DFT results

DFT-r2SCAN gives orthorhombic O$_{8}$PbSi$_{3}$ (space group #71) a mean bond length at the Si site for 6-fold coordination of 1.829 Å.